[LDA] orthorhombic ordered Sc0.6Al0.2In0.2N in Imm2 (remark: doubtful: it includes the strain energy of another functional's geometry): ΔH_mix relative to Sc3In2N5 (Immm) and Sc3Al2N5 (Immm) = 10.18 meV per atom